First-principles data

DFT (PBEsol) predicts that the (10-10) facet of rhombohedral aluminium trifluoride (7.1 Å thick film) has a surface energy of 1.0 J/m2.

DFT (PBEsol) gives K2BiSbTe4 (space group C2/m) a lattice constant a of 16.57 Å, a lattice constant b of 4.468 Å, a lattice constant c of 7.725 Å, a density of 5.402 g/cm³, a mean distance to the nearest neighbour of 3.185 Å and a β of the conventional cell of 98.87 °.

MACE-MPA-0 (machine-learned potential) predicts that CaMnZn2 (space group P4/nmm) (remark: doubtful: it relaxed to a cell whose proportions differ from the given one's by over 8%) has a lowest optical phonon at the zone centre (negative if imaginary) of 54.85 cm⁻¹.

DFT (PBE) predicts that Ga2AlInAsSb3 (space group Cm, #8) (remark: doubtful: it includes the strain energy of another functional's geometry) has an energy of mixing from Ga2Al2AsSb3 and Ga2In2AsSb3 in the Cm structure of 15.03 meV/atom.

PET-OMat-S+D3(BJ) (machine-learned potential) gives a neutral Hf-on-Si antisite (site 2 of 2) in HfZrSi2O8 (space group I-4) (24-atom cell, from the pure elements) a defect formation energy of -1.0 eV.

MACE-MPA-0+D3(BJ) (machine-learned potential) predicts that Zn2GaAlIn2O8 (space group C2/m, #12) has an energy of formation of -2.0 eV/atom.

PBE+D3(BJ) gives a two-dimensional (2D) nanosheet of ordered WS0.5Se1.5 (space group P2/m, #10) (2-layer-thick film) a calculated smallest direct gap of 1.453 eV.

PET-MAD-S 1.6 (machine-learned potential) predicts that substitutional hafnium on the zirconium site in ZrTi2N3 (space group I4/mmm, #139) (substituted fraction x = 1/5) has a substitution energy of -0.2 eV.